DFT results

GLLB-SC predicts that K2Se (space group P63/mmc) (on the lattice of K2S) has a calculated electronic band gap of 5.32 eV.